Computed values

gamma-yttrium trihydride [P-3c1]
functional: r2SCAN + SOC
energy separation of the spin-split valence bands: 0.00 meV
k-linear spin-splitting coefficient of the valence band: 0.00 eV Å
spin splitting ΔCB: 0.00 meV
conduction-band spin-splitting coefficient α: 0.00 eV Å

hexagonal Mo3Te4Se2 [P-6m2]
functional: r2SCAN + SOC
energy separation of the spin-split valence bands: 220 meV
spin splitting ΔCB: 16 meV

C4H8AgNO2S [P212121]
functional: r2SCAN + SOC
energy separation of the spin-split valence bands: 0.00 meV
spin splitting ΔCB: 8 meV

tetragonal Cs3Cd2Br5Cl2 [I4/mmm]
functional: r2SCAN + SOC
energy separation of the spin-split valence bands: 0.00 meV
k-linear spin-splitting coefficient of the valence band: 0.00 eV Å
spin splitting ΔCB: 0.00 meV
conduction-band spin-splitting coefficient α: 0.00 eV Å

monoclinic K3HfS3 [C2/m]
functional: r2SCAN + SOC
energy separation of the spin-split valence bands: 0.00 meV
k-linear spin-splitting coefficient of the valence band: 0.00 eV Å
spin splitting ΔCB: 0.00 meV
conduction-band spin-splitting coefficient α: 0.00 eV Å

rhombohedral PbPd(BO3)2 [R-3]
functional: r2SCAN + SOC
energy separation of the spin-split valence bands: 0.00 meV
k-linear spin-splitting coefficient of the valence band: 0.00 eV Å
spin splitting ΔCB: 0.00 meV
conduction-band spin-splitting coefficient α: 0.00 eV Å

orthorhombic calcium peroxide (CaO2) [Cmcm]
functional: r2SCAN + SOC
energy separation of the spin-split valence bands: 0.00 meV
k-linear spin-splitting coefficient of the valence band: 0.00 eV Å
spin splitting ΔCB: 0.00 meV
conduction-band spin-splitting coefficient α: 0.00 eV Å

triclinic C13H4F5N [P-1]
functional: r2SCAN + SOC
energy separation of the spin-split valence bands: 0.00 meV
k-linear spin-splitting coefficient of the valence band: 0.00 eV Å
spin splitting ΔCB: 0.00 meV
conduction-band spin-splitting coefficient α: 0.00 eV Å